First-principles data

InGaZnO<sub>4</sub> (amorphous, low density, 4.75 g/cm³), O atom (bonded to 3 In at 2.02 to 2.12 Å), quenched structure 3, no defects by r2SCAN with semicore states (remark: such values missed their lab check; a learned potential made the glass) => quadrupole coupling C_Q of ¹⁷O 3.73 MHz